gaseous SH(NMe2) (name: (dimethylamido)hydridosulfur) was studied in PBE0-D3(BJ)//ωB97X-D3(BJ) (remark: not checked against measurements), where its IE_v equals 8.97 eV, its first adiabatic ionization energy equals 7.64 eV, its AEA (anion consists of loosely bound fragments) equals 0.20 eV and its negative-ion vertical detachment energy (ion made up of loosely held fragments) equals 2.65 eV. A Cl atom (bonded to Hf, and to Ru of the surface; one of 3 alike) of intact adsorbed HfCl4 on bare (0001)-oriented ruthenium surface (θ = 0.99 nm⁻²) was studied in RPBE ΔSCF on r²SCAN+rVV10 geometries (remark: not checked against measurements), where its Cl 2p3/2 XPS chemical shift referenced to Cl bonded to Hf in the free HfCl4 molecule after addition of the adsorbate-free surface's work function equals -2.56 eV. Cl on O's site next to interstitial H in alpha-Al2O3 in R-3c (charge +2, atom: Cl with 3 Al at 2.13 to 2.23 Å and 6 O at 2.64 to 2.71 Å, part of the defect) was studied in r²SCAN ΔSCF (remark: such values missed their lab check, which had only other elements), where its Cl 2p BE shift referenced to the chlorine-on-oxygen defect with charge +1 equals -0.55 eV, its initial-state component of the Cl 2p XPS chemical shift, referenced to chlorine substituting for oxygen in the +1 charge state equals -0.59 eV and its Cl 2p XPS shift due to final-state effects (referenced to chlorine substituting for oxygen in the +1 charge state) equals 0.04 eV. Within LAK on r²SCAN geometries, a Zn atom (neighbours O at 1.90, 1.95, 2.02 and 2.02 Å; nearest metal Ga at 2.81 Å; 2.21 Å from the defect) at an O vacancy (charge +2; the missing O was bonded to 1 Ga and 2 Zn; nearest metals Ga at 1.8 Å, Zn at 2.1 Å, Zn at 2.2 Å, Ga at 3.2 Å and Zn at 3.5 Å) in amorphous gallium-zinc oxide (1:1 Ga:Zn) (remark: such values missed their lab check; a learned potential made the glass) is found to have a nuclear quadrupole coupling constant C_Q of ⁶⁷Zn of -15.8 MHz and a quadrupolar asymmetry parameter η_Q of 0.88. Within r²SCAN+rVV10, the etch step HCl(g) → Cl (on 3 Mo) + H (on 1 O) (HCl splitting its H-Cl bond, starting over Mo and O) on Mo(110), with half a layer of O in threefold hollows (2×1) (1.12 nm² surface cell) (remark: not checked against measurements) is found to have a binding energy of the reactant on the surface before reaction (negative if bound) of -0.42 eV and a ΔE from the separated reactants to the product of -1.54 eV. Within DFT-PBEsol, the jump of one matrix nickel atom into an adjacent vacant nickel site in orthorhombic Ni2Si in Pnma, no. 62 (diffusion step of 2.54 Å between crystallographically equivalent Ni sites on 4c, each with Si as closest atom at 2.32 Å, displacement -0.5, 0, -0.09 in lattice coordinates) (remark: not checked against measurements) is found to have a forward hop barrier of 1.33 eV. Within DFT-HSE06, C substituting for O paired with an O vacancy in monoclinic O2Zr in P2_1/c, no. 14 (lowest formation energy configuration for each q) (remark: its two charges lie on unlike sites or axes; not checked against measurements) is found to have a (-/2-) defect level above the top of the valence band of 4.74 eV, a rate of change with pressure of E_T − E_V for the (-1/-2) level of 9 meV/GPa and a pressure dependence of the (-1/-2) level depth below E_C, d(E_C − E_T)/dP of -12 meV/GPa. An O atom (bonded to 1 In, 1 Ga and 2 Zn; 2.75 Å from the defect) at interstitial H (charge +1; as a hydroxyl; nearest metals Ga at 2.5 Å, Zn at 2.5 Å, Zn at 2.7 Å, Ga at 2.8 Å and Ga at 3.0 Å) in InGaZnO4 in the amorphous phase was studied in DFT-r2SCAN (remark: not checked against measurements; a learned potential made the glass; includes a lasting rearrangement of the glass; without the cell's charged background, about 0.2 eV higher per unit of positive charge; with the core hole its sign may differ), where its initial-state chemical shift of the O 1s binding energy from its mean in the defect-free film equals 0.20 eV and its initial-state chemical shift of the O 1s XPS binding energy from the same atom's defect-free value equals 0.47 eV. Within r²SCAN-D4/SMD//B3LYP-D4 with no outer waters and a literature proton hydration energy, the solution equilibrium C4H6O6 ⇄ C4H5O6⁻ + H⁺ (solvent: water) (ligand, in any protonation state: L-tartrate) (remark: the same calculation in ωB97M-V/SMD missed its lab check; the method's mean absolute error on like measurements is 3.4 log units) is found to have a dissociation constant (pKa, 25 °C) of 3.1. Cl at the Σ9 (221)[1-10] symmetric tilt grain boundary in fcc Rh (substituting for Rh, 1.15 solute atoms per nm²) was studied in LAK + Landauer transport (remark: the same calculation in r2SCAN missed its lab check on pure metals' clean boundaries; may not be converged), where its increase in resistance-area product over the clean boundary equals 0.039 fΩ m², its Sharvin-corrected specific resistance equals 0.435 fΩ m², its mean electron reflection probability equals 49.7 % and its Landauer G/A equals 1.143 ×10¹⁵ S/m². Within RPBE//rev-vdW-DF2, the surface reaction Ti(cyclo[CCHCHCHCH])(ads) → Ti(ads) + cyclo[CCHCHCHCH](ads) on Al3Ti(110) (Al termination) (remark: this method puts whole depositions too far uphill) is found to have a ΔE of reaction with adsorbates at infinite separation of 1.87 eV. tetragonal As2Ru2Sr in I4/mmm, no. 139 (r2SCAN-relaxed structure) was studied in r²SCAN with spin–orbit coupling, where its Sharvin conductance per unit area through the (001) plane equals 0.297 ×10¹⁵ S/m², its Sharvin conductance per unit area through the (100) plane equals 0.327 ×10¹⁵ S/m², its Sharvin conductance per unit area through the (110) plane equals 0.317 ×10¹⁵ S/m², its Sharvin conductance per unit area through the (101) plane equals 0.333 ×10¹⁵ S/m² and its Sharvin conductance per unit area through the (111) plane equals 0.319 ×10¹⁵ S/m².